Formula; System; Functional; Shortest Cl-Pt bond length between adsorbate and surface [Å]
atomic Cl adsorbed on Pt(111), with a quarter layer of O in fcc hollows (2×2); coverage of 0.94 × 10¹⁴ cm⁻²; rev-vdW-DF2; 2.31